[a mean-field microkinetic model on r2SCAN+rVV10//rev-vdW-DF2 (worse than guessing on published processes)] thermal ALD of Ir on Ir(211) from Ir(acac)3, then NH3, doses: 10 Pa for 2 s then 100 Pa for 10 s, with 5 s purges, acac: acetylacetonate (remark: this model missed its lab check; every site acts as a step edge in the model; the model has no sink for the precursor's carbon, so any that stays limits growth; no growth of Ir, with solid C favoured; that may be false, as this functional puts deposition too far uphill): net growth per cycle (GPC) of Ir at 100 °C = 0.00 atoms/nm², net growth per cycle (GPC) of Ir at 200 °C = 0.0078 atoms/nm²